Within DFT-r2SCAN, Co2MnGe [Fm-3m] is found to have a V/N of 11 Å^3/atom. Within r2SCAN+rVV10, Ba6AuN2 [C2/m, #12] is found to have a repeat distance per layer in the bulk of 7.44 Å and a shortest distance between atoms in adjacent layers of 4.78 Å.